TASK run on V_O–2H complex near the HfO2/GaN(0001) interface, interface 1 between GaN (Ga face, (0001)) and amorphous HfO2, 0.8 Å into the HfO2 (remark: one site in one model; the passivant doesn't stay bonded at the defect; includes a wider rearrangement of the stack; the same calculation in HSE06 missed its lab check) finished: defect transition level (+4/+2) above EV of GaN = 0.66 eV
HISS run on N-on-O substitution close to the Al2O3/GaN(0001) heterointerface, a-Al2O3/GaN(0001) Ga-face, interface 1, 2.7 Å into the a-Al2O3, site bonded to 3 Al (remark: one site in one model; includes a wider rearrangement of the stack; not converged with the cell's size; the same calculation in HSE06 missed its lab check) finished: defect transition level (+1/0) above EV of GaN = 0.48 eV